Calculated properties

Q: What does r²SCAN+rVV10 give for one N2 molecule on free-standing monolayer h-BN with a ten-atom hole (two fused rings) whose 8 rim atoms each carry one H (the relaxed defect's two sides differ, and one is called the upper, in its physisorption well on the upper side)?
A: The calculated band gap at Γ for a periodic sheet of 94 atoms is 4.18 eV.

Task: estimate the HSE06-D3(BJ) on r²SCAN+rVV10 geometries result for one H2 molecule on free-standing monolayer 1H-MoS2 with one Mo vacancy (physically adsorbed) (remark: the molecule can also react with the sheet).
Answer: calculated band gap at Γ for a periodic sheet of 80 atoms 0.90 eV

Q: What does HSE06-D3(BJ) on r²SCAN+rVV10 geometries give for one Ne atom on free-standing monolayer h-BN with a four-atom hole (one N and its three neighbours) whose 6 rim atoms are replaced by O (at the penetration transition state)?
A: The calculated band gap at Γ for a periodic sheet of 68 atoms is 5.85 eV.

Task: estimate the HSE06-D3(BJ) on r²SCAN+rVV10 geometries result for one S atom on free-standing monolayer h-BN with a divacancy (at the landing position) (remark: bonds of the sheet break open).
Answer: calculated band gap at Γ for a periodic sheet of 70 atoms 3.82 eV

Q: What does HSE06-D3(BJ) on r²SCAN+rVV10 geometries give for one HF molecule on free-standing pristine hexagonal bilayer SiO2 (in its physisorption well)?
A: The calculated band gap at Γ for a periodic sheet of 84 atoms is 7.35 eV.

Task: estimate the HSE06-D3(BJ) on r²SCAN+rVV10 geometries result for one Xe atom on free-standing monolayer h-BN with a ten-atom hole (two fused rings) whose 8 rim atoms each carry one H (the relaxed defect's two sides differ, and one is called the upper, in its physisorption well on the upper side).
Answer: calculated band gap at Γ for a periodic sheet of 94 atoms 5.63 eV

Task: estimate the r²SCAN+rVV10 result for one O atom on free-standing monolayer h-BN with a single B vacancy (at the transition state for passing through) (remark: a lower path may be missing).
Answer: calculated band gap at Γ for a periodic sheet of 71 atoms 1.85 eV

Q: What does r²SCAN+rVV10 give for one Ne atom on free-standing pristine monolayer 1H-WSe2 (in its well within the opening)?
A: The calculated band gap at Γ for a periodic sheet of 81 atoms is 0.91 eV.